Relaxed structures from a DFT study of F on C's site at the Si core of the Frank partial of vacancy type in SiC (P63mc)

They can include metastable forms and reference structures, such as a clean host or a free molecule. Learned potentials proposed many of the starting structures, and made any amorphous part.

The defect in the perfect supercell (C383FSi384, charge +3), relaxed in r2SCAN:
768
Lattice="15.992 -20.1532 0 15.992 20.1532 0 0 0 12.3107" pbc="T T T"
C 15.994 -18.256 0.004
C 17.768 -15.744 0.001
Si 15.991 -15.104 0.001
C 10.661 -13.226 -0.001
C 15.992 -13.228 0
C 21.323 -13.225 0
Si 14.213 -12.59 0
Si 19.548 -12.59 -0.001
C 8.885 -10.701 0
C 14.215 -10.701 0
C 19.545 -10.701 0
Si 10.661 -10.076 0
Si 15.992 -10.073 0
Si 21.323 -10.075 0
C 10.662 -8.189 0
C 15.992 -8.189 0
C 21.322 -8.189 0
Si 7.112 -7.563 0
Si 12.44 -7.557 0
Si 17.768 -7.556 0
Si 23.097 -7.558 0
C 7.108 -5.663 0.001
C 12.438 -5.663 0
C 17.768 -5.663 0
C 23.099 -5.663 0
Si 10.665 -5.041 0
Si 15.992 -5.039 0
Si 21.319 -5.039 0
Si 26.644 -5.044 0
C 5.329 -3.151 0.003
C 10.662 -3.151 0.001
C 15.992 -3.151 0
C 21.322 -3.151 0
C 26.652 -3.151 0
Si 8.892 -2.521 0
Si 14.217 -2.519 0
Si 19.543 -2.519 0
Si 24.867 -2.521 0
C 8.886 -0.625 0
C 14.215 -0.625 0
C 19.545 -0.625 0
C 24.874 -0.625 0
C 30.196 -0.632 0.003
Si 10.671 0 0
Si 15.993 -0.001 0
Si 21.319 -0.001 0
Si 26.638 0.003 0
C 5.336 1.891 -0.001
C 10.663 1.888 0
C 15.992 1.887 0
C 21.322 1.888 0
Si 12.444 2.519 0
Si 17.769 2.518 0
Si 23.094 2.52 -0.001
C 7.109 4.416 0
C 12.439 4.414 0
C 17.769 4.413 0
C 23.099 4.414 -0.001
C 28.429 4.415 -0.001
Si 10.665 5.039 0
Si 15.992 5.035 0
Si 21.32 5.036 0
Si 26.645 5.043 -0.001
C 10.661 6.926 0
C 15.992 6.925 0
C 21.323 6.926 0
Si 8.887 7.559 0
Si 14.215 7.552 0
Si 19.545 7.552 0
Si 24.873 7.558 0
C 8.884 9.452 0
C 14.214 9.45 0
C 19.546 9.451 0
Si 10.66 10.073 0
Si 15.991 10.063 0
Si 21.324 10.069 0
C 10.66 11.964 0
C 15.991 11.961 0
C 21.324 11.964 0
Si 12.433 12.587 0
C 12.437 14.489 0
C 17.769 14.482 -0.001
Si 15.077 -17.619 1.543
C 15.104 -15.743 1.538
Si 13.318 -15.107 1.538
Si 18.659 -15.104 1.54
C 13.327 -13.227 1.538
C 18.657 -13.228 1.539
Si 11.546 -12.592 1.538
Si 16.88 -12.589 1.539
C 11.55 -10.701 1.539
C 16.88 -10.701 1.539
C 22.211 -10.701 1.539
Si 7.997 -10.079 1.539
Si 13.326 -10.075 1.539
Si 18.657 -10.073 1.539
C 7.996 -8.189 1.539
C 13.327 -8.189 1.539
C 18.657 -8.189 1.539
C 23.987 -8.189 1.539
Si 9.776 -7.559 1.539
Si 15.104 -7.556 1.539
Si 20.433 -7.556 1.539
Si 25.761 -7.561 1.539
C 9.773 -5.663 1.539
C 15.103 -5.663 1.539
C 20.433 -5.663 1.539
C 25.763 -5.664 1.539
Si 8.002 -5.044 1.54
Si 13.328 -5.039 1.539
Si 18.656 -5.039 1.539
Si 23.982 -5.041 1.539
C 7.997 -3.151 1.54
C 13.327 -3.151 1.539
C 18.657 -3.151 1.539
C 23.987 -3.151 1.539
C 2.672 -3.148 1.542
C 29.316 -3.149 1.538
Si 6.232 -2.526 1.54
Si 11.554 -2.52 1.539
Si 16.88 -2.519 1.539
Si 22.205 -2.52 1.539
Si 27.525 -2.522 1.539
C 6.225 -0.625 1.541
C 11.551 -0.625 1.539
C 16.88 -0.625 1.539
C 22.21 -0.625 1.539
C 27.542 -0.625 1.538
Si 8.018 0.003 1.54
Si 13.331 -0.001 1.539
Si 18.656 -0.001 1.539
Si 23.98 0 1.539
Si 29.292 0.016 1.543
Si 3 0.122 1.547
C 2.662 1.898 1.539
C 8 1.889 1.539
C 13.327 1.887 1.539
C 18.657 1.887 1.539
C 23.986 1.888 1.538
C 29.314 1.889 1.537
Si 9.784 2.522 1.539
Si 15.106 2.518 1.539
Si 20.431 2.518 1.539
Si 25.755 2.523 1.538
Si 4.49 2.554 1.54
C 4.443 4.423 1.539
C 9.774 4.414 1.539
C 15.104 4.413 1.539
C 20.434 4.413 1.539
C 25.764 4.414 1.538
Si 8.003 5.043 1.539
Si 13.329 5.036 1.539
Si 18.656 5.035 1.539
Si 23.983 5.039 1.538
C 7.997 6.928 1.539
C 13.326 6.926 1.539
C 18.657 6.925 1.539
C 23.988 6.926 1.539
Si 6.223 7.562 1.539
Si 11.55 7.555 1.539
Si 16.88 7.551 1.539
Si 22.21 7.555 1.539
C 11.548 9.451 1.539
C 16.88 9.45 1.539
C 22.211 9.452 1.539
Si 7.996 10.076 1.539
Si 13.324 10.067 1.539
Si 18.659 10.064 1.539
C 13.323 11.961 1.539
C 18.658 11.962 1.54
Si 15.097 12.572 1.54
Si 20.441 12.578 1.54
C 15.099 14.481 1.541
C 20.442 14.487 1.54
Si 13.314 15.1 1.539
Si 18.671 15.051 1.541
Si 16.876 17.264 1.547
F 0.774 -0.546 1.718
C 15.996 -18.268 3.069
Si 17.777 -17.619 3.099
C 17.769 -15.743 3.077
Si 15.991 -15.105 3.078
C 10.661 -13.226 3.077
C 15.992 -13.228 3.077
C 21.323 -13.225 3.078
Si 14.213 -12.59 3.078
Si 19.548 -12.59 3.078
C 8.885 -10.701 3.078
C 14.215 -10.701 3.077
C 19.545 -10.701 3.077
Si 10.661 -10.077 3.078
Si 15.992 -10.073 3.078
Si 21.323 -10.075 3.078
C 10.662 -8.189 3.078
C 15.992 -8.189 3.078
C 21.322 -8.189 3.078
Si 7.112 -7.563 3.079
Si 12.44 -7.557 3.078
Si 17.768 -7.556 3.078
Si 23.097 -7.558 3.078
C 7.109 -5.664 3.079
C 12.438 -5.663 3.078
C 17.768 -5.663 3.078
C 23.099 -5.663 3.078
Si 5.341 -5.049 3.084
Si 10.665 -5.041 3.078
Si 15.992 -5.039 3.078
Si 21.319 -5.039 3.078
Si 26.644 -5.044 3.078
C 5.331 -3.151 3.078
C 10.662 -3.151 3.078
C 15.992 -3.151 3.078
C 21.322 -3.151 3.078
C 26.652 -3.152 3.077
Si 3.569 -2.538 3.095
Si 8.892 -2.521 3.079
Si 14.217 -2.519 3.078
Si 19.543 -2.519 3.078
Si 24.867 -2.521 3.078
C 3.557 -0.632 3.088
C 8.887 -0.625 3.08
C 14.215 -0.625 3.078
C 19.545 -0.625 3.078
C 24.875 -0.626 3.076
C 30.208 -0.631 3.07
Si 5.387 0.01 3.092
Si 10.671 0 3.079
Si 15.993 -0.001 3.078
Si 21.319 -0.001 3.078
Si 26.64 0.002 3.078
C 5.337 1.89 3.08
C 10.663 1.888 3.079
C 15.992 1.887 3.078
C 21.322 1.888 3.077
C 26.651 1.888 3.077
Si 7.128 2.528 3.081
Si 12.444 2.519 3.078
Si 17.768 2.518 3.078
Si 23.094 2.52 3.077
Si 28.414 2.529 3.08
C 7.109 4.416 3.078
C 12.439 4.414 3.078
C 17.769 4.413 3.078
C 23.099 4.414 3.077
C 28.429 4.415 3.077
Si 5.34 5.049 3.084
Si 10.665 5.039 3.078
Si 15.992 5.035 3.078
Si 21.32 5.036 3.078
Si 26.646 5.043 3.077
C 10.661 6.926 3.078
C 15.992 6.925 3.078
C 21.323 6.926 3.078
Si 8.887 7.559 3.078
Si 14.215 7.552 3.078
Si 19.545 7.552 3.078
Si 24.874 7.558 3.078
C 8.884 9.452 3.078
C 14.214 9.45 3.078
C 19.546 9.45 3.079
Si 10.66 10.073 3.078
Si 15.991 10.063 3.079
Si 21.324 10.069 3.079
C 10.66 11.964 3.078
C 15.991 11.961 3.08
C 21.324 11.963 3.079
Si 12.433 12.587 3.079
Si 17.77 12.572 3.082
C 12.437 14.489 3.078
C 17.769 14.481 3.082
Si 15.982 15.05 3.094
C 15.984 16.994 3.091
Si 14.191 17.619 3.078
Si 31.884 0.067 3.242
Si 15.087 -17.613 4.634
C 15.104 -15.737 4.614
Si 13.319 -15.106 4.616
Si 18.662 -15.106 4.62
C 13.327 -13.226 4.616
C 18.657 -13.227 4.616
Si 11.546 -12.592 4.616
Si 16.881 -12.59 4.617
C 11.55 -10.701 4.616
C 16.88 -10.701 4.616
C 22.211 -10.7 4.617
Si 7.997 -10.079 4.617
Si 13.326 -10.075 4.616
Si 18.657 -10.074 4.616
C 7.997 -8.189 4.617
C 13.327 -8.189 4.616
C 18.657 -8.189 4.616
C 23.987 -8.189 4.617
Si 9.776 -7.559 4.617
Si 15.104 -7.556 4.617
Si 20.433 -7.557 4.617
Si 25.761 -7.561 4.617
C 9.774 -5.663 4.617
C 15.103 -5.663 4.617
C 20.434 -5.663 4.616
C 25.764 -5.664 4.617
Si 8.002 -5.044 4.619
Si 13.328 -5.039 4.617
Si 18.656 -5.039 4.617
Si 23.983 -5.041 4.617
C 7.997 -3.152 4.617
C 13.327 -3.151 4.617
C 18.657 -3.151 4.617
C 23.987 -3.151 4.616
C 29.319 -3.152 4.616
C 2.666 -3.149 4.618
Si 6.23 -2.527 4.623
Si 11.554 -2.52 4.617
Si 16.88 -2.519 4.617
Si 22.206 -2.52 4.616
Si 27.53 -2.524 4.617
C 0.893 -0.631 4.61
C 6.224 -0.628 4.626
C 11.55 -0.625 4.618
C 16.88 -0.625 4.617
C 22.21 -0.625 4.616
C 27.538 -0.627 4.614
Si 2.673 0.017 4.635
Si 8.013 0.002 4.621
Si 13.331 -0.001 4.617
Si 18.656 -0.001 4.617
Si 23.98 0 4.616
Si 29.291 0.006 4.634
C 2.669 1.889 4.619
C 7.999 1.888 4.619
C 13.327 1.887 4.617
C 18.657 1.887 4.616
C 23.986 1.888 4.616
C 29.317 1.888 4.615
Si 4.455 2.531 4.624
Si 9.783 2.522 4.618
Si 15.106 2.518 4.617
Si 20.431 2.518 4.616
Si 25.755 2.523 4.616
C 4.443 4.415 4.617
C 9.774 4.414 4.617
C 15.104 4.413 4.617
C 20.434 4.413 4.616
C 25.764 4.414 4.616
Si 8.003 5.043 4.619
Si 13.329 5.036 4.617
Si 18.656 5.035 4.617
Si 23.983 5.039 4.616
C 7.996 6.927 4.617
C 13.326 6.926 4.617
C 18.657 6.925 4.617
C 23.988 6.926 4.616
Si 6.223 7.562 4.618
Si 11.551 7.555 4.617
Si 16.88 7.551 4.617
Si 22.21 7.555 4.617
C 11.549 9.451 4.617
C 16.881 9.45 4.618
C 22.212 9.452 4.617
Si 7.996 10.076 4.617
Si 13.324 10.068 4.617
Si 18.658 10.066 4.618
C 13.324 11.963 4.617
C 18.659 11.961 4.619
Si 15.098 12.576 4.622
Si 20.438 12.586 4.619
C 15.097 14.484 4.627
C 20.435 14.489 4.618
Si 13.315 15.104 4.619
Si 18.664 15.099 4.625
Si 16.89 17.618 4.633
C 15.993 -18.265 6.154
Si 17.771 -17.622 6.162
C 17.769 -15.738 6.155
Si 15.993 -15.104 6.156
C 10.661 -13.226 6.155
C 15.992 -13.226 6.154
C 21.323 -13.226 6.155
Si 14.213 -12.59 6.155
Si 19.548 -12.59 6.155
C 8.885 -10.701 6.155
C 14.215 -10.701 6.155
C 19.545 -10.701 6.155
Si 10.661 -10.076 6.155
Si 15.991 -10.073 6.155
Si 21.323 -10.075 6.155
C 10.662 -8.189 6.156
C 15.992 -8.189 6.155
C 21.322 -8.189 6.155
Si 7.111 -7.562 6.156
Si 12.44 -7.557 6.155
Si 17.768 -7.556 6.155
Si 23.097 -7.558 6.155
C 7.108 -5.664 6.156
C 12.438 -5.663 6.155
C 17.769 -5.663 6.155
C 23.099 -5.663 6.155
Si 5.337 -5.046 6.159
Si 10.665 -5.041 6.156
Si 15.992 -5.039 6.155
Si 21.319 -5.039 6.155
Si 26.646 -5.044 6.156
C 5.331 -3.152 6.157
C 10.662 -3.151 6.156
C 15.992 -3.151 6.155
C 21.322 -3.151 6.155
C 26.653 -3.152 6.155
Si 3.564 -2.524 6.163
Si 8.891 -2.521 6.157
Si 14.217 -2.52 6.156
Si 19.543 -2.519 6.155
Si 24.869 -2.521 6.155
C 3.553 -0.626 6.155
C 8.885 -0.626 6.158
C 14.215 -0.625 6.156
C 19.545 -0.625 6.155
C 24.874 -0.626 6.154
C 30.206 -0.626 6.154
Si 5.34 0.004 6.162
Si 10.669 0 6.157
Si 15.993 -0.001 6.156
Si 21.319 -0.001 6.155
Si 26.64 0.002 6.156
Si 31.971 0.007 6.174
C 5.333 1.888 6.156
C 10.663 1.887 6.156
C 15.992 1.887 6.155
C 21.322 1.887 6.155
C 26.651 1.888 6.154
Si 7.117 2.524 6.157
Si 12.443 2.519 6.156
Si 17.768 2.518 6.155
Si 23.094 2.52 6.155
Si 28.417 2.527 6.156
C 7.109 4.414 6.156
C 12.439 4.413 6.156
C 17.769 4.413 6.155
C 23.099 4.414 6.155
C 28.429 4.415 6.154
Si 5.337 5.045 6.157
Si 10.665 5.038 6.156
Si 15.992 5.035 6.156
Si 21.32 5.036 6.155
Si 26.647 5.042 6.154
C 10.661 6.926 6.156
C 15.992 6.925 6.156
C 21.323 6.926 6.155
Si 8.887 7.559 6.156
Si 14.215 7.553 6.156
Si 19.546 7.553 6.156
Si 24.874 7.558 6.155
C 8.884 9.452 6.156
C 14.215 9.451 6.156
C 19.546 9.451 6.156
Si 10.66 10.073 6.156
Si 15.992 10.067 6.157
Si 21.324 10.071 6.156
C 10.66 11.964 6.156
C 15.992 11.963 6.157
C 21.323 11.964 6.156
Si 12.433 12.589 6.157
Si 17.769 12.585 6.158
C 12.436 14.489 6.156
C 17.769 14.489 6.157
Si 15.993 15.102 6.162
C 15.991 17.001 6.155
Si 14.208 17.628 6.157
Si 15.093 -17.621 7.688
C 15.103 -15.737 7.693
Si 13.321 -15.106 7.692
Si 18.663 -15.106 7.693
C 13.326 -13.225 7.693
C 18.657 -13.226 7.694
Si 11.546 -12.592 7.694
Si 16.881 -12.589 7.693
C 11.55 -10.701 7.694
C 16.88 -10.701 7.694
C 22.211 -10.701 7.694
Si 7.997 -10.079 7.694
Si 13.326 -10.074 7.694
Si 18.657 -10.074 7.694
C 7.996 -8.189 7.695
C 13.327 -8.188 7.694
C 18.657 -8.189 7.694
C 23.987 -8.189 7.694
Si 9.775 -7.559 7.694
Si 15.104 -7.556 7.694
Si 20.433 -7.556 7.694
Si 25.761 -7.561 7.694
C 9.773 -5.663 7.695
C 15.103 -5.663 7.694
C 20.434 -5.663 7.694
C 25.764 -5.664 7.694
Si 8.001 -5.043 7.695
Si 13.328 -5.039 7.694
Si 18.656 -5.039 7.694
Si 23.983 -5.041 7.694
C 2.666 -3.151 7.696
C 7.996 -3.151 7.695
C 13.327 -3.151 7.695
C 18.657 -3.151 7.694
C 23.987 -3.151 7.694
C 29.318 -3.152 7.693
Si 6.228 -2.522 7.695
Si 11.553 -2.52 7.695
Si 16.88 -2.519 7.694
Si 22.206 -2.52 7.694
Si 27.533 -2.522 7.693
C 0.894 -0.63 7.692
C 6.218 -0.626 7.696
C 11.55 -0.625 7.695
C 16.88 -0.625 7.694
C 22.21 -0.625 7.694
C 27.538 -0.626 7.692
Si 2.673 0.006 7.695
Si 8.004 0.001 7.695
Si 13.331 -0.001 7.695
Si 18.656 -0.001 7.694
Si 23.98 0 7.693
Si 29.301 0.004 7.688
C 2.667 1.888 7.694
C 7.997 1.887 7.695
C 13.327 1.887 7.695
C 18.657 1.887 7.694
C 23.986 1.888 7.693
C 29.317 1.889 7.691
Si 4.45 2.528 7.694
Si 9.78 2.521 7.695
Si 15.106 2.518 7.694
Si 20.431 2.518 7.694
Si 25.755 2.523 7.692
C 4.443 4.415 7.694
C 9.774 4.414 7.695
C 15.104 4.413 7.694
C 20.434 4.413 7.694
C 25.764 4.414 7.693
Si 8.002 5.041 7.694
Si 13.329 5.036 7.695
Si 18.656 5.035 7.694
Si 23.983 5.039 7.693
C 7.996 6.927 7.694
C 13.327 6.926 7.695
C 18.657 6.925 7.694
C 23.988 6.926 7.694
Si 6.222 7.561 7.694
Si 11.551 7.556 7.694
Si 16.881 7.552 7.695
Si 22.21 7.555 7.694
C 11.549 9.452 7.694
C 16.881 9.451 7.695
C 22.212 9.452 7.695
Si 7.995 10.076 7.694
Si 13.325 10.07 7.695
Si 18.658 10.069 7.695
C 13.326 11.964 7.695
C 18.658 11.964 7.695
Si 15.1 12.586 7.695
Si 20.437 12.588 7.695
C 15.102 14.489 7.695
C 20.434 14.489 7.695
Si 13.321 15.107 7.694
Si 18.663 15.105 7.695
Si 16.884 17.623 7.695
C 15.991 -18.263 9.229
Si 17.772 -17.62 9.224
C 17.769 -15.738 9.233
Si 15.994 -15.102 9.227
C 10.661 -13.226 9.232
C 15.992 -13.225 9.232
C 21.323 -13.226 9.233
Si 14.213 -12.589 9.232
Si 19.548 -12.59 9.232
C 8.884 -10.701 9.233
C 14.215 -10.7 9.233
C 19.545 -10.701 9.233
Si 10.661 -10.076 9.233
Si 15.991 -10.073 9.233
Si 21.323 -10.075 9.233
C 10.662 -8.189 9.233
C 15.992 -8.189 9.233
C 21.322 -8.189 9.233
Si 7.111 -7.562 9.233
Si 12.439 -7.557 9.233
Si 17.768 -7.556 9.233
Si 23.097 -7.558 9.233
C 7.108 -5.663 9.234
C 12.438 -5.663 9.233
C 17.769 -5.663 9.233
C 23.099 -5.663 9.233
Si 5.337 -5.046 9.232
Si 10.665 -5.04 9.233
Si 15.992 -5.039 9.233
Si 21.319 -5.039 9.233
Si 26.646 -5.044 9.232
C 5.33 -3.151 9.234
C 10.661 -3.151 9.234
C 15.992 -3.151 9.233
C 21.322 -3.151 9.233
C 26.653 -3.152 9.232
Si 3.563 -2.523 9.228
Si 8.891 -2.521 9.233
Si 14.217 -2.52 9.233
Si 19.543 -2.519 9.233
Si 24.868 -2.521 9.232
C 3.551 -0.625 9.238
C 8.884 -0.626 9.233
C 14.215 -0.625 9.233
C 19.545 -0.625 9.233
C 24.873 -0.626 9.232
C 30.203 -0.625 9.229
Si 5.339 0.004 9.229
Si 10.668 0 9.233
Si 15.993 -0.001 9.233
Si 21.319 -0.001 9.233
Si 26.637 0.002 9.226
Si 31.965 0.011 9.193
C 5.332 1.888 9.233
C 10.662 1.887 9.233
C 15.992 1.887 9.233
C 21.322 1.887 9.233
C 26.65 1.888 9.231
Si 7.117 2.524 9.232
Si 12.443 2.519 9.233
Si 17.769 2.518 9.233
Si 23.094 2.52 9.232
Si 28.414 2.53 9.223
C 7.108 4.414 9.233
C 12.439 4.413 9.233
C 17.769 4.413 9.233
C 23.099 4.414 9.232
C 28.429 4.416 9.231
Si 5.337 5.045 9.231
Si 10.665 5.038 9.233
Si 15.992 5.035 9.233
Si 21.32 5.036 9.233
Si 26.646 5.043 9.232
C 10.661 6.926 9.233
C 15.992 6.925 9.233
C 21.323 6.926 9.233
Si 8.887 7.559 9.233
Si 14.216 7.553 9.233
Si 19.546 7.553 9.233
Si 24.874 7.559 9.233
C 8.884 9.452 9.233
C 14.215 9.451 9.233
C 19.546 9.451 9.233
Si 10.66 10.073 9.233
Si 15.992 10.067 9.233
Si 21.324 10.071 9.233
C 10.66 11.964 9.233
C 15.992 11.963 9.233
C 21.323 11.964 9.233
Si 12.434 12.589 9.232
Si 17.769 12.585 9.232
C 12.437 14.489 9.232
C 17.768 14.49 9.234
Si 15.992 15.102 9.229
C 15.991 17.003 9.236
Si 14.207 17.626 9.229
Si 15.078 -17.6 10.737
Si 29.276 0.01 10.736
C 15.103 -15.731 10.771
Si 13.315 -15.104 10.77
Si 18.662 -15.105 10.768
C 13.326 -13.225 10.771
C 18.657 -13.227 10.772
Si 11.546 -12.591 10.771
Si 16.881 -12.589 10.771
C 11.55 -10.701 10.772
C 16.88 -10.701 10.772
C 22.211 -10.7 10.772
Si 7.997 -10.079 10.772
Si 13.326 -10.074 10.772
Si 18.657 -10.074 10.772
C 7.996 -8.189 10.772
C 13.327 -8.189 10.772
C 18.657 -8.189 10.772
C 23.987 -8.189 10.772
Si 9.775 -7.559 10.772
Si 15.104 -7.556 10.772
Si 20.433 -7.556 10.772
Si 25.761 -7.561 10.772
C 9.773 -5.663 10.772
C 15.103 -5.663 10.772
C 20.434 -5.663 10.772
C 25.764 -5.664 10.772
Si 8.002 -5.043 10.771
Si 13.328 -5.039 10.772
Si 18.656 -5.039 10.772
Si 23.982 -5.041 10.772
C 7.996 -3.151 10.774
C 13.327 -3.151 10.772
C 18.657 -3.151 10.772
C 23.987 -3.151 10.771
C 29.318 -3.152 10.771
C 2.664 -3.147 10.774
Si 6.228 -2.527 10.769
Si 11.554 -2.52 10.772
Si 16.88 -2.519 10.772
Si 22.206 -2.52 10.771
Si 27.528 -2.526 10.77
C 0.894 -0.632 10.78
C 6.22 -0.628 10.768
C 11.55 -0.625 10.772
C 16.88 -0.625 10.772
C 22.21 -0.625 10.772
C 27.532 -0.628 10.771
Si 2.676 0.021 10.758
Si 8.012 0.002 10.771
Si 13.331 -0.001 10.772
Si 18.656 -0.001 10.772
Si 23.98 0 10.771
C 2.668 1.89 10.769
C 7.999 1.888 10.771
C 13.327 1.887 10.772
C 18.657 1.887 10.772
C 23.986 1.888 10.771
C 29.314 1.89 10.768
Si 4.456 2.531 10.765
Si 9.782 2.521 10.771
Si 15.106 2.518 10.772
Si 20.431 2.518 10.771
Si 25.755 2.523 10.77
C 4.443 4.415 10.772
C 9.774 4.414 10.772
C 15.104 4.413 10.772
C 20.434 4.413 10.772
C 25.764 4.414 10.771
Si 8.002 5.042 10.77
Si 13.329 5.036 10.772
Si 18.656 5.035 10.772
Si 23.983 5.039 10.771
C 7.996 6.927 10.772
C 13.326 6.926 10.772
C 18.657 6.925 10.772
C 23.988 6.926 10.772
Si 6.222 7.562 10.771
Si 11.551 7.556 10.772
Si 16.88 7.552 10.772
Si 22.21 7.555 10.772
C 11.549 9.452 10.772
C 16.881 9.45 10.772
C 22.212 9.452 10.772
Si 7.996 10.076 10.772
Si 13.325 10.069 10.772
Si 18.658 10.066 10.771
C 13.325 11.963 10.772
C 18.658 11.962 10.771
Si 15.099 12.578 10.769
Si 20.437 12.587 10.771
C 15.098 14.487 10.766
C 20.434 14.49 10.773
Si 13.315 15.104 10.77
Si 18.663 15.099 10.767
Si 16.887 17.614 10.76
Si 31.811 0.12 12.035
Si 17.782 -17.618 12.289
Si 5.34 -5.049 12.307
Si 3.566 -2.539 12.299
C 3.544 -0.633 12.309
Si 5.385 0.011 12.303
C 26.651 1.888 12.309
Si 7.128 2.528 12.309
Si 28.413 2.53 12.307
Si 5.34 5.05 12.305
Si 17.771 12.572 12.308
Si 15.983 15.051 12.302
C 15.986 17.005 12.306
Si 14.191 17.615 12.309
